Computed values

formula & case & functional & remark & result \\
\hline
free-standing HfO$_2$ slab (parent phase: polar orthorhombic Pca21, orientation: (101), cation layers: 4) & polar axis: c, adsorbates: none & PBEsol on r²SCAN+rVV10 geometries & not checked against measurements; includes the effect of the field from its faces' net charge & surface excess energy per unit area relative to the parent crystal, averaged over both sides 1.808 J/m²; total energy relative to the bulk m-phase (P21/c) 1086.7 meV per cation \\
free-standing Hf$_{0.5}$Zr$_{0.5}$O$_2$ slab (parent phase: polar orthorhombic Pca21, orientation: (011), cation layers: 8) & polar axis c, Hf and Zr in alternate planes, at -1.5% biaxial strain, bare, faces named by its polarization as cut & r²SCAN+rVV10 & not checked against measurements; the film left that phase as it relaxed, and what it became depends on the search & slab excess energy over the equally strained bulk, divided by the combined area of both faces 1.639 J/m²; ΔE vs. unstrained bulk m-phase (P21/c) 522.4 meV per cation; ΔE$_{vac}$ (P+ surface minus P− surface) 0.00 eV \\
free-standing ZrO$_2$ slab (parent phase: polar orthorhombic Pca21, orientation: (111), cation layers: 5) & polar axis along c, in-plane lattice parameters relaxed, areas refer to the as-cut cell, clean surfaces & r²SCAN+rVV10 & not checked against measurements; includes the effect of the field from its faces' net charge & surface excess energy per unit area relative to the parent crystal, averaged over both sides 1.557 J/m²; total energy relative to the bulk m-phase (P21/c) 479.6 meV per cation \\